Task: estimate the r²SCAN result for rutile-type magnesium hydride (at 4 GPa).
Answer: hole conductivity effective mass (directional harmonic mean) 1.026 mₑ

Task: estimate the r²SCAN result for ordered CdS₀.₅Se₀.₅ [P3m1, No. 156].
Answer: hole conductivity effective mass (directional harmonic mean) 0.389 mₑ

Q: What does PBEsol give for gamma-CuBr [F-43m] (+2% biaxial strain in the (111) plane)?
A: The hole conductivity effective mass (directional harmonic mean) is 0.356 mₑ, the energy relative to the unstrained structure is 3.503 meV per atom and the mean in-plane stress σ∥ (positive = tensile) is 1.544 GPa.
Experimentally, unstrained CuBr (F-43m) has a hole mass of 1.4 m_e.

Q: What does r²SCAN give for TaSbO5 [P2/m]?
A: The hole conductivity effective mass (directional harmonic mean) is 1.583 mₑ.

Task: estimate the PBEsol result for In2AlGaN4 [Cm] (+1% biaxial strain in the (100) plane).
Answer: hole conductivity effective mass (directional harmonic mean) 0.268 mₑ, energy relative to the unstrained structure 2.464 meV per atom and mean in-plane stress σ∥ (positive = tensile) 3.109 GPa

Task: estimate the r²SCAN result for CsPbBr2Cl [P4/mmm] (+1.6% biaxial strain in the (100) plane).
Answer: hole conductivity effective mass (directional harmonic mean) 0.203 mₑ, energy relative to the unstrained structure 3.244 meV per atom and mean in-plane stress σ∥ (positive = tensile) 0.855 GPa

Q: What does rev-vdW-DF2 give for Sn₅MgO₆ [P4mm, No. 99]?
A: The hole conductivity effective mass (directional harmonic mean) is 1.321 mₑ.

Task: estimate the RPBE result for MgCd₃Hg₃Te₇ [R3m, No. 160].
Answer: hole conductivity effective mass (directional harmonic mean) 0.113 mₑ

Task: estimate the rSCAN result for ordered Cs₀.₅Rb₀.₅F [P4/mmm, No. 123] (remark: doubtful).
Answer: hole conductivity effective mass (directional harmonic mean) 1.818 mₑ

Task: estimate the PBEsol result for LiCuCl2 [P4/mmm].
Answer: hole conductivity effective mass (directional harmonic mean) 0.770 mₑ

Q: What does AM05 give for 2H-gallium(III) phosphide (-0.5% biaxial strain in the (0001) plane)?
A: The hole conductivity effective mass (directional harmonic mean) is 0.245 mₑ.
Experimentally, unstrained GaP (sphalerite, F-43m) has a hole mass of 0.67 m_e.

Q: What does r²SCAN give for BaSr₂Cl₆ [P-6, No. 174] (-1.5% biaxial strain in the (0001) plane) (remark: doubtful)?
A: The hole conductivity effective mass (directional harmonic mean) is 1.362 mₑ.

Q: What does r²SCAN give for CsGeI₂Br [Pmmm, No. 47]?
A: The hole conductivity effective mass (directional harmonic mean) is 0.325 mₑ.

Q: What does PBEsol give for forsterite (magnesium orthosilicate) (+1.6% uniaxial strain along [100])?
A: The hole conductivity effective mass (directional harmonic mean) is 2.187 mₑ, the energy relative to the unstrained structure is 1.201 meV per atom and the stress along the uniaxial loading direction (positive for tension) is 2.562 GPa.

Q: What does PBE give for ordered Hf₀.₄Zr₀.₆O₂ [I4/mmm, No. 139] (remark: doubtful)?
A: The hole conductivity effective mass (directional harmonic mean) is 0.729 mₑ.

Q: What does PBE give for double perovskite strontium magnesium tungstate [I4/m, No. 87] (-1.2% biaxial strain in the (001) plane) (remark: doubtful)?
A: The hole conductivity effective mass (directional harmonic mean) is 2.076 mₑ.

Q: What does r²SCAN give for Hf3GeO8 [Cmmm] (at 12 GPa) (remark: doubtful)?
A: The hole conductivity effective mass (directional harmonic mean) is 0.854 mₑ.

Task: estimate the PBEsol result for In3GaAl2As6 [P3m1] (on the lattice of In3GaAl2P6).
Answer: hole conductivity effective mass (directional harmonic mean) 0.144 mₑ

Task: estimate the GLLB-SC result for ordered Ge₀.₅Si₂.₅N₄ [I-4, No. 82] (+2% biaxial strain in the (110) plane, other dimensions held) (remark: doubtful).
Answer: hole conductivity effective mass (directional harmonic mean) 1.294 mₑ

Task: estimate the r2SCAN+D3(BJ) result for GeS2 [Ibam] (-2.4% biaxial strain in the (001) plane).
Answer: hole conductivity effective mass (directional harmonic mean) 1.601 mₑ, energy relative to the unstrained structure 2.552 meV per atom and mean in-plane stress σ∥ (positive = tensile) -0.723 GPa

Task: estimate the rev-vdW-DF2 result for W₃MoSe₆Te₂ [P3m1, No. 156] (+1.5% biaxial strain in the (0001) plane).
Answer: hole conductivity effective mass (directional harmonic mean) 0.828 mₑ

Q: What does PBE+D3(BJ) give for ordered Ga₁.₅Al₀.₅O₃ [Cm, No. 8] (+1.6% biaxial strain in the (001) plane) (remark: doubtful)?
A: The hole conductivity effective mass (directional harmonic mean) is 5.241 mₑ.

Task: estimate the PBEsol result for ideal β-cristobalite silicon dioxide (remark: doubtful).
Answer: hole conductivity effective mass (directional harmonic mean) 1.542 mₑ

Q: What does PBE give for GeSiO4 [C2221]?
A: The hole conductivity effective mass (directional harmonic mean) is 2.671 mₑ.